First-principles data

Task: estimate the DFT (PBE) result for Ta2Mo3Co3 (Amm2) (at 6 GPa).
Answer: a-axis lattice constant 4.345 Å, b lattice parameter 5.173 Å, lattice constant c 10.06 Å, calculated density 12.14 g cm⁻³, avg. NN distance r<sub>NN</sub> 2.563 Å and shortest Ta–X distance (X in the first shell) 2.556 Å

Task: estimate the DFT (LDA) result for Tl<sub>3</sub>Pb (P6<sub>3</sub>/mmc, #194).
Answer: a-axis lattice constant 6.750 Å, lattice constant c 5.581 Å, calculated density 12.37 g cm⁻³ and avg. NN distance r<sub>NN</sub> 3.363 Å

Q: What does rev-vdW-DF2 give for Mg2CdSnO4 (Pmm2)?
A: The a-axis lattice constant is 5.662 Å, the b lattice parameter is 5.693 Å, the lattice constant c is 4.134 Å, the calculated density is 4.282 g cm⁻³ and the avg. NN distance r<sub>NN</sub> is 2.053 Å.

Task: estimate the DFT (PBEsol) result for BaTi2HfO6 (R32).
Answer: a-axis lattice constant 5.582 Å, lattice constant c 13.30 Å, calculated density 7.046 g cm⁻³, avg. NN distance r<sub>NN</sub> 2.023 Å, shortest Hf–X distance (X in the first shell) 2.023 Å and distance from hafnium to the furthest atom in its first coordination sphere 2.023 Å